According to r2SCAN+rVV10, the reaction [C6H5S]* + HfCp(NMe2)3 → NMe2* + [C6H5S]Hf(C5H5)(NMe2)2* (HfCp(NMe2)3 = (cyclopentadienyl)tris(dimethylamido)hafnium) at a full inhibitor layer of benzenethiol (bound by PhSH → C6H5S* + ½ H2; 1.9 per nm²) on clean ruthenium (0001) surface (slab cell with a surface area of 1.57 nm²) (remark: not checked against measurements; an unconfirmed saddle) has a transition-state energy relative to the separated reactants of 1.19 eV and an Ea from the adsorbed state of 2.11 eV. At the rev-vdW-DF2//r2SCAN+rVV10 level, the reaction [C4H9O3P]H* + MoF6 → [C4H9O3P]MoF5* + HF at a full inhibitor layer of butylphosphonic acid (bound by BuPO3H2 → PC4H10O3* + ½ H2; 5.4 per nm²), less one molecule per cell, on clean tungsten (110) surface (slab cell with a surface area of 1.48 nm²) (remark: not checked against measurements; a higher saddle may lie on the way; an unconfirmed saddle; the reference layer relaxed to a lower form) shows a transition-state energy relative to the separated reactants of -1.81 eV and an Ea from the adsorbed state of 0.94 eV. According to r2SCAN+rVV10, the reaction RuCp2 → Ru(C5H5)* + C5H5* (RuCp2 = bis(cyclopentadienyl)ruthenium) on hydroxylated m-HfO2(-111) (2.3 terminal OH/nm², 2.3 bridging OH/nm²) (slab cell with a surface area of 1.31 nm²) (remark: this method missed its lab check on barriers) has a transition-state energy relative to the separated reactants of 1.14 eV. According to optB88-vdW//r2SCAN+rVV10, the reaction Ru(EtCp)2 → C14H17Ru* + H* (by C-H scission; Ru(EtCp)2 = bis(ethylcyclopentadienyl)ruthenium) at a full inhibitor layer of butanethiol (bound by BuSH → C4H9S* + ½ H2; 5.9 per nm²), less one molecule per cell, on clean copper (100) surface (slab cell with a surface area of 1.01 nm²) (remark: not checked against measurements; a higher saddle may lie on the way; the reference layer relaxed to a lower form) has a transition-state energy relative to the separated reactants of 1.47 eV and a transition-state destabilization by the inhibitor (positive if raised), inhibited minus uninhibited surface at their respective best sites of 1.34 eV. At the optB88-vdW//r2SCAN+rVV10 level, the reaction [C11H19O2]* + Mo(CO)6 → [C11H19O2]Mo(CO)5* + CO at a full inhibitor layer of 2,2,6,6-tetramethyl-3,5-heptanedione (enol) (bound by Hthd → C11H19O2* + ½ H2; 1.7 per nm²), less one molecule per cell, on clean TiN (100) facet (slab cell with a surface area of 1.78 nm²) (remark: not checked against measurements; a lower path may exist; from a constrained structure, not a true saddle; its electronic state is in doubt) shows a transition-state energy relative to the separated reactants of 2.44 eV and an Ea from the adsorbed state of 3.88 eV. At the HSE06-D3(BJ)//r2SCAN+rVV10 level, the reaction O-H* + Ru(acac)2(CO)2 → O-Ru(acac)(CO)2* + Hacac (Ru(acac)2(CO)2 = bis(acetylacetonato)dicarbonylruthenium) at a full inhibitor layer of acetic acid (bound by AcOH + OH* → C2H3O2* + H2O; 0.7 per nm²) on methylated amorphous SiO2 (a model of SiOCH), with 2.8 Si-CH3 and 1.4 OH per nm² (1.45 nm² cell) (remark: not checked against measurements; from a constrained structure, not a true saddle; one patch of a glass that a learned potential made; the slab may have a lower form; the top may be a constrained point on the way into the layer) shows a transition-state energy relative to the separated reactants of 0.99 eV and a transition-state destabilization by the inhibitor (positive if raised), inhibited minus uninhibited surface at their respective best sites of 0.92 eV.